Calculated properties

Crystal	Symmetry	Case	Functional	Remark	Electron affinity [eV]	measured
InSb(110) surface	-	14.1 Å film	HSEsol	-	4.06	electron affinity 4.59 eV (single crystal, (110) face, photoelectric threshold minus gap)
HgZnSSe	P3m1	(11-20) surface, 8.1 Å film	LAK	-	4.25	-
Li4NH	-	(001)-oriented slab, about 10 Å thick	BLYP	-	0.35	-
ordered W0.5Mo0.5S2	Cm, #8	ultrathin sheet, 1 layer	DFT-LDA	-	4.14	-
GaAlS3(001) surface	C2/m, #12	20.3 Å film	r2SCAN meta-GGA	-	4.93	-
beta-Ge3N4	P63/m	(0001) surface, 7.7 Å film	GGA-PBE	-	5.17	-
Sc2InN3	P-3m1	(10-10) surface, 11.1 Å film	r2SCAN meta-GGA	-	3.27	-
Ga2AlAsSb2	Imm2	(100) surface, 6.4 Å film	GGA-PBE	-	4.65	-
CdCl2	-	neutral Cl vacancy in a sheet, 36-atom cell	GGA-PBEsol	doubtful	4.86	-
ordered CdS0.5Se0.5(100) surface	Pmn21, #31	4.2 Å film	DFT-LDA	-	4.00	-
CdHgZnSe3	P3m1	(11-20) surface, 10.5 Å film	HSE06 hybrid DFT	-	4.22	-
A-type Lu2O3	P-3m1	(0001) surface, 17.3 Å film	PBE+D3(BJ)	-	2.71	Lu2O3 (Ia-3): electron affinity 2 eV